compound & space group & system & functional & remark & ionization energy [eV] \\
\hline
Ta2O5 & Cmmm & (100) surface, 7.7 Å film & r2SCAN & - & 6.75 \\
BiSb$_{3}$Se$_{2}$TeS$_{3}$ & - & freestanding sheet & PBE & doubtful & 5.25 \\
ordered ScSbS$_{1.5}$Te$_{1.5}$ & Cm, #8 & freestanding sheet, N = 2 layers & LDA & - & 5.23 \\
orthorhombic MgGeN$_{2}$ & - & (100) slab, 11.0 Å slab & PW91 & - & 4.62 \\